We ran r2SCAN+rVV10 on the reaction 1/2 N2(g) → N(surface) on initially bare RuAl(110), after adsorbing 12.0 N per nm² (1.00 nm² cell) (remark: this method missed its lab check; a rebuilt layer, which a real surface needn't reach; r2SCAN+rVV10's magnetism here may be an artefact) and found that its mean reaction energy (from 8.0 per nm² up to this coverage) is -0.66 eV.

When the reaction NH2(surface) + 1/2 Cl2(g) → Cl(surface) + 1/2 N2(g) + H2(g) on GaN(10-10) whose top Ga and N atoms carry one NH2 and one H respectively, after Cl has displaced 1.0 NH2 per nm² (0.99 nm² cell) is calculated with RPBE//r2SCAN+rVV10 (remark: not checked against measurements), the mean reaction energy (from zero up to this coverage) is -1.18 eV.

When the reaction F(g) → F(surface) on initially clean ZrN(100) after adsorption of 9.5 F atoms per nm² (0.84 nm² cell) is calculated with RPBE//r2SCAN+rVV10 (remark: not checked against measurements; a rebuilt layer, which a real surface needn't reach; its electronic state is in doubt), the mean reaction energy (from zero up to this coverage) is -5.37 eV.

We ran RPBE//r2SCAN+rVV10 on the reaction 1/2 H2(g) → H(surface) on initially bare Ru(10-10), after adsorbing 26.2 H per nm² (0.92 nm² cell) (remark: r2SCAN+rVV10 missed its lab check; r2SCAN+rVV10's magnetism here may be an artefact) and found that its mean reaction energy (from zero up to this coverage) is -0.15 eV and its mean reaction energy (from 17.4 per nm² up to this coverage) is 0.21 eV.

When the reaction 1/2 N2(g) → N(surface) on initially bare NiSi(010), in the setting Pnma, whose b is the shortest axis, after adsorbing 14.2 N per nm² (1.13 nm² cell) is calculated with rev-vdW-DF2//r2SCAN+rVV10 (remark: not checked against measurements; a rebuilt layer, which a real surface needn't reach; the starting surface has a lower form), the mean reaction energy (from zero up to this coverage) is -0.80 eV and the mean reaction energy (from 10.6 per nm² up to this coverage) is -0.84 eV.

We ran RPBE//r2SCAN+rVV10 on the reaction 1/2 H2(g) → H(surface) on initially clean GaAs(110) after adsorption of 1.5 H atoms per nm² (1.35 nm² cell) (remark: r2SCAN+rVV10 missed its lab check on metals) and found that its mean reaction energy (from zero up to this coverage) is 0.09 eV.

When the reaction O(surface) + Br2(g) → 2 Br(surface) + 1/2 O2(g) on initially clean α-Al2O3(1-102) slab in which 4.1 oxygen atoms per nm² have each been exchanged for 2 Br (1.22 nm² cell) is calculated with r2SCAN+rVV10 (remark: not checked against measurements; a rebuilt layer, which a real surface needn't reach), the mean reaction energy (from zero up to this coverage) is 0.43 eV.

When the reaction H(surface) + 1/2 Cl2(g) → Cl(surface) + 1/2 H2(g) on diamond(100)-(2×1), with one H on each dimer atom, after replacing 1.0 H per nm² by Cl (1.01 nm² cell) is calculated with rev-vdW-DF2//r2SCAN+rVV10 (remark: r2SCAN+rVV10 missed its lab check on metals), the mean reaction energy (from zero up to this coverage) is -0.34 eV.

When the reaction 1/2 N2(g) → N(surface) on initially bare Ag(111), after adsorbing 6.9 N per nm² (0.86 nm² cell) is calculated with RPBE//r2SCAN+rVV10 (remark: r2SCAN+rVV10 missed its lab check; a rebuilt layer, which a real surface needn't reach), the mean reaction energy (from zero up to this coverage) is 2.97 eV and the mean reaction energy (from 4.6 per nm² up to this coverage) is 2.61 eV.

We ran r2SCAN+rVV10 on the reaction 1/2 F2(g) → F(surface) on initially bare 4H-SiC(11-20), after adsorbing 18.6 F per nm² (1.07 nm² cell) (remark: this method missed its lab check on metals; a rebuilt layer, which a real surface needn't reach) and found that its mean reaction energy (from zero up to this coverage) is -4.25 eV and its mean reaction energy (from 14.9 per nm² up to this coverage) is -3.38 eV.

When the reaction O(surface) + 2 HF(g) → 2 F(surface) + H2O(g) on initially bare tetragonal SrTiO3(001), TiO2-ended, after replacing 7.4 O per nm² by 2 F each (1.21 nm² cell) is calculated with RPBE//r2SCAN+rVV10 (remark: not checked against measurements; a rebuilt layer, which a real surface needn't reach; the slab may be too thin), the mean reaction energy (from zero up to this coverage) is -1.90 eV and the mean reaction energy (from 5.0 per nm² up to this coverage) is -1.69 eV.

When the reaction HF(g) → HF(surface, split or whole) on SnO2(110) (rutile, initially clean) + 0.8 HF(ads) per nm² (1.29 nm² cell) is calculated with rev-vdW-DF2//r2SCAN+rVV10 (remark: not checked against measurements; sensitive to the slab's thickness), the mean reaction energy (from zero up to this coverage) is -1.93 eV.